OH-terminated amorphous SiO2 (4.1 OH nm⁻²), band of the antisymmetric Si-O stretch of OH bonded to Si (mixed with the bend of OH bonded to Si; motion of the slab's own bonds; one mode per cell) at the reacting site before the step O-H* + SiMe3Cl → O-SiMe3* + HCl, in-plane cell area of 1.5 nm²; rev-vdW-DF2 (remark: such values missed their lab check in r2SCAN+rVV10; one small patch, and a learned potential made the glass); harmonic wavenumber 1006 cm-1
4H-SiC (P63mc), N on C's site next to interstitial H, 4H polytype, charge 0, Cs symmetry, local vibrational mode: the 3rd highest of 4; HSE06 at r²SCAN's lattice; harmonic wavenumber 1334 cm-1
OH-terminated amorphous Al2O3 (7.2 OH nm⁻²), band of the O-H stretch of hydrogen-bonded OH bonded to two Al (one mode per cell), in-plane cell area of 1.1 nm²; rev-vdW-DF2 (remark: such values missed their lab check in r2SCAN+rVV10; one small patch, and a learned potential made the glass); harmonic wavenumber 3228 cm-1
2H-WSe2, nearest-neighbor Ta_W–N_Se pair, 2H polytype, at the measured lattice, charge -1, Cs symmetry, local vibrational mode: the highest of 4; HSE06 hybrid DFT; harmonic wavenumber 603 cm-1
hexagonal GaN, nearest-neighbor H_i–Cd_Ga pair, charge 0, Cs symmetry, local vibrational mode: the 4th highest of 4, mostly of atoms other than the defect's H, in a phonon gap; r2SCAN meta-GGA (remark: its lab check passed, but had no case like this); harmonic wavenumber 407 cm-1; harmonic wavenumber (D in place of the defect's H) 397 cm-1; harmonic wavenumber (¹⁵N in place of ¹⁴N at an N 1.02 Å from the defect's H) 396 cm-1
fluorinated monoclinic HfO2(-111), with 18.3 F per nm², band of the Hf-F stretch of F bonded to three Hf (mixed with the skeletal bend at Hf bonded to five F and four O; skeletal bend at Hf bonded to four F and three O; 5 modes per cell), 1.3 nm² cell; rev-vdW-DF2 (remark: such values missed their lab check in r2SCAN+rVV10; less sure, as it couples to atoms that were held); harmonic wavenumber (intensity-weighted mean) 368 cm-1
Si(001)-(2×1):H surface (termination intact outside the sites involved), band of the bend of GeH bonded to Ge and two Si (2 modes per cell) at the reacting site after the step SiH4(g) → SiH3* + H* (at the two atoms of one dimer (bare Ge and bare Ge)), in-plane cell area of 2.4 nm²; r²SCAN+rVV10 (remark: the product may have lower forms); harmonic wavenumber (intensity-weighted mean) 569 cm-1; harmonic wavenumber with D in place of H 406 cm-1
wurtzite AlN, nearest-neighbor H_i–O_N pair, charge 0, Cs symmetry, local vibrational mode: the highest of 3; PBEsol at r²SCAN's lattice; harmonic wavenumber 1868 cm-1
beta-Si3N4, nearest-neighbor Hf_Si–C_Si pair, charge -1, C1 but nearly Cs symmetry, local vibrational mode: the only one, mainly a stretch of N-C; r2SCAN meta-GGA; harmonic wavenumber 1267 cm-1; harmonic wavenumber (¹³C in place of ¹²C at the defect's C) 1240 cm-1; harmonic wavenumber (¹⁵N in place of ¹⁴N at an N 1.38 Å from the defect's C) 1250 cm-1
monoclinic Ga2O3, nearest-neighbor H_i–In_Ga pair, charge +1, at a 6-fold site of Ga, C1 symmetry, local vibrational mode: the 2nd highest of 3, a bend or wag of H across its bond to O; r2SCAN meta-GGA; harmonic wavenumber 1213 cm-1; harmonic wavenumber (80-site cell, one k-point) 1218 cm-1; harmonic wavenumber (D in place of the defect's H) 880 cm-1; harmonic wavenumber (¹⁸O in place of ¹⁶O at an O 1.00 Å from the defect's H) 1211 cm-1
gaseous IrOCl⁻, doublet, anion of: chlorooxoiridium; ωB97X-D3(BJ) (remark: a ground state's spin is unsure); harmonic wavenumber (mode 1 of 3 in ascending order) 100 cm-1; harmonic wavenumber (mode 2 of 3 in ascending order) 344 cm-1; harmonic wavenumber (mode 3 of 3 in ascending order) 972 cm-1
fully passivated Ge(100)-2×1 with one OH on each dimer atom along one side of the row and one H on each along the other, band of the bend of OH bonded to Ge (2 modes per cell) at the reacting site before the step O-H* + Hf(NMe2)4 → O-Hf(NMe2)3* + HNMe2, in-plane cell area of 1.3 nm²; GGA-PBEsol; harmonic wavenumber (intensity-weighted mean) 911 cm-1
3C-GaP, point defect P_Ga, charge +2, Td symmetry, local vibrational mode: the only one found about its light atoms, 3-fold degenerate; PBEsol at r²SCAN's lattice (remark: further local modes may be missing; may lie within the host's longitudinal optical band); harmonic wavenumber (64-site cell, one k-point) 405 cm-1